IrRu3 (space group Pmmn), (100) surface plane, 6.4 Å thick layer; WC (remark: doubtful: it includes the strain energy of another functional's geometry); surface energy: 2.92 J/m2